DFT results

* isolated neutral Co–Br diatomic system, lowest electronic state found, relative to the separated-atom limit: scalar-relativistic MP2 (remark: not checked against measurements) interaction energy (0.9 Å apart) 166.5 eV, interaction energy (1 Å apart) 99.20 eV, interaction energy (1.1 Å apart) 61.23 eV, interaction energy (1.2 Å apart) 37.25 eV, interaction energy (1.3 Å apart) 22.39 eV, interaction energy (1.4 Å apart) 12.88 eV
* isolated neutral C–Y diatomic system, lowest electronic state found, relative to the separated-atom limit: scalar-relativistic LDA (remark: not checked against measurements) interaction energy (0.125 Å apart) 10883.7 eV, interaction energy (0.15 Å apart) 7848.6 eV, interaction energy (0.2 Å apart) 4562.7 eV, interaction energy (0.25 Å apart) 2956.1 eV, interaction energy (0.3 Å apart) 1992.2 eV, interaction energy (0.35 Å apart) 1367.7 eV
* an isolated pair of neutral Cl and Tc atoms, lowest electronic state found, relative to the separate atoms: scalar-relativistic CCSD(T) (remark: not checked against measurements) interaction energy (0.7 Å apart) 470.8 eV, interaction energy (0.8 Å apart) 293.5 eV, interaction energy (0.9 Å apart) 179.6 eV, interaction energy (1 Å apart) 110.7 eV, interaction energy (1.1 Å apart) 70.14 eV, interaction energy (1.2 Å apart) 44.12 eV
* isolated neutral Cd–Tl diatomic system, lowest electronic state found, relative to the separated-atom limit: scalar-relativistic PBE0 (remark: not checked against measurements) interaction energy (0.9 Å apart) 517.3 eV, interaction energy (1 Å apart) 331.0 eV, interaction energy (1.1 Å apart) 216.1 eV